Simulation summary

## Ti3TaIn2 in P4/mmm, no. 123
HSE06 results
theoretical band-gap energy: 0.00 eV

## VRh3 in Pm-3m
rev-vdW-DF2 results
density of states within about 0.4 eV of the Fermi energy: 0.751 states/eV per atom

## Ag3Pd3InSb in Imm2
MS-PBEl results
ΔHf: -0.22 eV/atom

## SrCa2YSe4 in P2/m, no. 10, neutral Ca monovacancy (site 2 of 2), 32-atom cell, from the pure elements
r2SCAN results
E_f: 1.98 eV

## Co3In2O8 in C2/m, (110) surface, 9.9 Å film
r2SCAN results
electron work function: 5.37 eV

## PdAu2In6 in Immm, no. 71, (001) slab, 6.9 Å film
r2SCAN results
electron work function: 4.33 eV

## zinc-blende HgSe in F-43m, Cr substituting for Hg, 1 in 16
HSE06 results
remark: doubtful: it includes the strain energy of another functional's geometry
energy of substitution: -0.08 eV

## Mn3Fe4 in R3, no. 146, Fe-site Cu (site 2 of 2), 1 in 20
HSE06 results
remark: doubtful: it includes the strain energy of another functional's geometry
energy of substitution: -11.53 eV

## FePd2SeS in Ima2, no. 46
PBEsol+DMFT results
theoretical band-gap energy: 0.00 eV

## Pd8Al2Sb in C2/m, no. 12
PET-MAD-S 1.6 (machine-learned potential) results
lowest zone-center optical phonon frequency (negative if imaginary): 56.53 1/cm

## Ti2RuPt5 in Pbam, neutral Ru-on-Pt antisite (site 3 of 3), 32-atom cell, from the pure elements
r2SCAN results
E_f: 0.67 eV

## Pt3In2 in P63/mmc, Be substituting for Pt, 1 in 24
PBEsol results
remark: doubtful
energy of substitution: 0.56 eV